DFT results

- tetragonal magnesium germanium diarsenide (space group I-42d, No. 122), (110) surface plane, slab thickness = 4.2 Å: HSE06 electron affinity 4.08 eV
- trigonal Ga2AlSb3 (space group P3m1, No. 156), (11-20) surface plane, slab thickness = 6.6 Å: PBE electron affinity 4.59 eV